Computed values

formula	space group	case	method	remark	result	measured
body-centered tetragonal ZnO	-	-	DFT (PBE)	doubtful: it includes the strain energy of another functional's geometry	energy of formation -1.39 eV per atom	ZnO (wurtzite, P63mc): formation enthalpy = -83.17 kcal/mol, or -1.803 eV/atom
alpha-cristobalite SiO2	P4_12_12	-	DFT (PBEsol)	-	calculated widest gap near the Fermi level 5.501 eV; calculated gap between filled and empty levels 5.501 eV	SiO2 (phase not stated): band gap = 9.0 eV (300 K)
Ca1 Mg1 Si1	P-6m2	(11-20) slab, film 11.4 angstroms in thickness	DFT (PBE)	-	work function 3.79 eV	-
CdSnS3	R3m	sheet, 2 layers	DFT-LDA	-	density of states within about 0.2 eV of the Fermi level 0.264 states/eV per atom	-